{"formula": "gas-phase reaction MoH2Cp2 + cyclo[CH2SiH2CH2SiH2] → MoH(CH2SiH2CH2SiH3)Cp2", "case": "second reactant: a molecular model of a carbosilane ring of two Si; surface modeled: a low-k organosilicate", "xc": "ωB97X-D3(BJ)", "product Mo-H distance for the bond that was broken [angstrom]": 7.14, "MBO(Mo···H) for the cleaved bond in the product": 0.00, "newly formed Mo–C bond distance in the product [angstrom]": 2.25, "Mayer bond order (MBO) of the newly formed Mo–C bond in the product": 0.87, "newly formed Si–H bond distance in the product [angstrom]": 1.49, "Mayer bond order (MBO) of the newly formed Si–H bond in the product": 0.95}
{"formula": "product complex of the gas-phase abstraction MoHCp(CO)3 + O → MoCp(CO)3 + OH", "case": "2S+1 = 3", "xc": "ωB97X-D3(BJ)", "scissile Mo–H bond distance [angstrom]": 2.60, "Mayer bond order for the molybdenum–hydrogen bond that undergoes cleavage in the reaction": 0.04, "O–H distance (bond formed in the reaction) [angstrom]": 0.96, "O-H Mayer bond order (bond formed by the reaction)": 0.96}